Simulation summary

## BaAlGaSe4 (space group Ama2)
MVS results
electron effective mass: 0.47 electron masses

## SnBiO2Cl (space group I4mm)
rev-vdW-DF2 results
electron effective mass: 0.29 electron masses

## Ag2BiGaO4 (space group P-3m1)
DFT-HSE06 results
electron effective mass: 0.40 electron masses

## Na4H2O2BrCl (space group Pm)
DFT-r2SCAN results
electron effective mass: 0.41 electron masses

## Ga3Al3P2As4 (space group P3m1)
optPBE-vdW results
electron effective mass: 0.10 electron masses

## ordered Cd0.4Hg0.2Zn0.4S (space group R3m)
DFT-PBEsol results
electron effective mass: 0.10 electron masses

## ordered BeSn0.5Si0.5P2 (space group I-4)
DFT-PBEsol results
electron effective mass: 0.32 electron masses

## ordered Mg0.25Hg0.5Zn0.25S (space group P3m1)
MS-PBEl results
electron effective mass: 0.11 electron masses

## YLiO2 (space group R-3m)
DFT-r2SCAN results
electron effective mass: 0.53 electron masses

## ordered MgSi0.5Ge0.5O3 (space group C2/m)
DFT-r2SCAN results
electron effective mass: 0.38 electron masses

## CdPbO3 (space group R-3)
HISS+SOC results
electron effective mass: 0.21 electron masses

## Ag3TaSSe3 (space group R3m)
DFT-r2SCAN results
electron effective mass: 0.53 electron masses

## AlVO4 (space group F-43m)
r²SCAN-L results
electron effective mass: 3.59 electron masses

## Rb3K3OS2 (space group Fmm2)
DFT-r2SCAN results
electron effective mass: 0.38 electron masses

## Be3Hg2Se3Te2 (space group Cm)
DFT-r2SCAN results
electron effective mass: 0.16 electron masses

## BeHgGe2P4 (space group I-4)
r²SCAN+D3(BJ) results
remark: doubtful
electron effective mass: 0.28 electron masses

## TiAuIn (space group F-43m)
DFT-PBEsol results
electron effective mass: 0.55 electron masses

## Cs4KCuO2Se (space group P4/mmm)
DFT-PBEsol results
electron effective mass: 0.46 electron masses

## Zn3PBrI2 (space group Pm)
DFT (LDA) results
electron effective mass: 0.18 electron masses

## K2Li2ZrTe4 (space group C222)
DFT-r2SCAN results
electron effective mass: 1.06 electron masses

## RbNa2CuO2 (space group I4mm)
TASK results
electron effective mass: 0.76 electron masses

## ZnAl6SnN8 (space group P-42m)
DFT-PBEsol results
electron effective mass: 0.27 electron masses

## Lu2Ge2O7 (space group C2/m)
DFT-PBEsol results
electron effective mass: 0.40 electron masses

## Al4BiAsSb2 (space group R3m)
DFT-HSE06 results
electron effective mass: 0.11 electron masses